Calculated properties

Task: estimate the rev-vdW-DF2 result for the band of the umbrella of CH3 bonded to C (one mode per cell) at the reacting site after the step EtSH → SEt* + H* (EtSH dissociates at a bond to H) on clean Ru(0001) surface (1.0 nm² cell) (remark: such values missed their lab check in r2SCAN+rVV10; the product may have lower forms).
Answer: harmonic vibrational frequency 1355 cm-1

Q: What does rev-vdW-DF2 give for the band of the wag of SiH2 bonded to C and Ge (mixed with the rock of CH3 bonded to Si; Si-C stretch of CH3 bonded to Si; one mode per cell) at the reacting site after the step SiH3CH3(g) → SiH2CH3* + H* (at two bonded surface atoms (bare Ge and bare Ge)) on otherwise H-covered Ge(110) (1.4 nm² cell) (remark: the product may have lower forms)?
A: The harmonic vibrational frequency is 648 cm-1.